Calculated properties

Crystal	System	Method	Remark	Result
atomic F adsorbed on Al/Cu-terminated η2-CuAl(001) (axes b < c < a)	-	rev-vdW-DF2	-	shortest interfacial F–Al bond, adsorbate F to surface Al 1.69 Å
Zr segregated at the Σ9 (221)[1$\bar{1}$0] symmetric tilt grain boundary in fcc Rh	one solute atom per 0.87 nm²	r2SCAN	not checked against measurements; the host has moments that may be an artifact	solute segregation energy at the as-cleaved fracture surface, no redistribution to more stable sites, relative to a substitutional site in bulk Rh (negative means attraction to the surface) -0.41 eV